Formula, Symmetry, Case, Theory, Remark, Result
Pb2Cd2SnSe5, R-3m, "(100) surface, 10.7 Å thin film", HSE06, -, calculated smallest direct gap 0.732 eV
K2TiBr4I2, C2/m, "(001) surface, 6.2 Å thin film", TPSS, -, electron affinity 4.68 eV
Zr3As2, Pnma, -, r2SCAN+D3(BJ)-ATM, -, calculated band gap 0.00 eV
Pd3Te2, Cmcm, "Pt substituting for Pd (9-fold site), 8.33% Pt", PBEsol, -, density of states within about 0.4 eV of the Fermi level 0.532 states/eV per atom
Ba3Hf2MnO9, P-3m1, "point defect V(O)[0] (next to 1 Hf and 1 Mn), 30 atoms per supercell, pure elements as reference", HSE06, -, defect formation energy 3.06 eV
La2CuAl6Si4, R-3m, -, SG4, -, density of states within about 0.4 eV of the Fermi level 0.309 states/eV per atom
GeSbTe3, -, 2D slab, AM05, -, density of states within about 0.4 eV of the Fermi level 0.545 states/eV per atom
CaY2AlO, P4/mmm, "point defect V(Ca)[0], 30-atom supercell", HISS, -, density of states within about 0.4 eV of the Fermi level 0.310 states/eV per atom
TiZn3, P63/mmc, "(0001) surface, 10.7 Å thin film", vdW-DF-C09, -, surface energy 2.07 J/m²
MgIrP, P-62m, -, SevenNet-l3i5 (machine-learned potential), doubtful: it relaxed to a cell whose proportions differ from the given one's by over 8%, elastic constant C11 255.4 GPa; elastic constant C12 135.0 GPa; elastic constant C13 122.2 GPa; elastic constant C33 185.0 GPa; elastic constant C44 -40.33 GPa
MgCu2SnSe4, Pmn21, "(110) surface, 10.6 Å thin film", HISS+SOC, -, calculated smallest direct gap 1.968 eV
YPd2Sn2, P4/nmm, -, PET-OMat-S (machine-learned potential), -, bulk modulus 93 GPa
YScIr, Pnma, "(001) surface, 17.1 Å thin film", HSEsol, -, calculated band gap 0.00 eV
Pd4AgSn, C2/m, "(100) surface, 12.6 Å thin film", r2SCAN+D3(BJ), -, work function 4.45 eV
InGa5Sb6, P2, "point defect P(Sb) (next to 3 Ga and 1 In), 1/12 substitution", PET-OMat-S (machine-learned potential), -, substitution energy -0.20 eV
wurtzite-stannite Cu2ZnGeS4, -, -, PET-OMAD-S (machine-learned potential), -, energy of formation -0.49 eV per atom